An O atom (bonded to 1 In, 1 Ga and 2 Zn at 1.87 to 2.18 Å) in a-InGaZnO₄ (cooling rate 3 K/ps) (defect-free, quenched sample 1) was studied in r²SCAN (remark: such values missed their lab check; a learned potential made the glass), where its quadrupole coupling C_Q of ¹⁷O equals -2.41 MHz and its field-gradient asymmetry η equals 0.54.